First-principles data

crystal  system  method  remark  log10 of the rate constant from the adsorbed state in s⁻¹ at 250 °C
amorphous SiO₂ with 4.1 OH/nm²  reaction O-H* + RuO4 → O-RuO3(OH)* at a full inhibitor layer of butyl(dimethylamino)dimethylsilane (bound by SiMe2(nBu)(NMe2) + H* → SiC6H15* + C2H7N; 2.1 per nm²), less one molecule per cell,, surface cell area 1.45 nm², p = 10 Pa  transition-state theory on optB88-vdW//r2SCAN+rVV10  not checked against measurements; one patch of a glass that a learned potential made; the slab has a lower form; with estimated vibrations  -2.1
amorphous Si₃N₄ film surface with NH₂ and NH site densities of 4.3 and 4.3 nm⁻², respectively  reaction [C2H3O2]* + HfCp2Me2 → Me* + [C2H3O2]Hf(C5H5)2Me (HfCp2Me2 = bis(cyclopentadienyl)dimethylhafnium) at a full inhibitor layer of acetic acid (bound by AcOH + NH2* → C2H3O2* + NH3; 4.3 per nm²), less one molecule per cell,, surface cell area 1.16 nm², p = 10 Pa  transition-state theory on rev-vdW-DF2//r2SCAN+rVV10  not checked against measurements; its edge-sharing tetrahedra may be unusually reactive; one patch of a glass that a learned potential made; the slab has a lower form; with estimated vibrations  -9.4
amorphous Al₂O₃ with 7.2 OH/nm²  reaction PhSH → SPh* + H* (by S-H scission; PhSH = benzenethiol), surface cell area 1.11 nm², p = 10 Pa  transition-state theory on ωB97M-V//r2SCAN+rVV10  r2SCAN+rVV10 missed its lab check on sticking probabilities; one patch of a glass that a learned potential made; the slab has a lower form; with estimated vibrations  2.8
amorphous HfO₂ with 6.7 OH/nm²  reaction O-[C4H12NSi]* + Hf(NMe2)4 → O-Hf(NMe2)3* + [C4H12NSi]NMe2 (Hf(NMe2)4 = tetrakis(dimethylamido)hafnium) at a full inhibitor layer of bis(dimethylamino)dimethylsilane (bound by SiMe2(NMe2)2 + H* → SiC4H12N* + C2H7N; 1.7 per nm²), surface cell area 1.19 nm², p = 10 Pa  transition-state theory on rev-vdW-DF2//r2SCAN+rVV10  not checked against measurements; a higher saddle may lie on the way; an unconfirmed saddle; one patch of a glass that a learned potential made; other bonds change too; with estimated vibrations  -11.0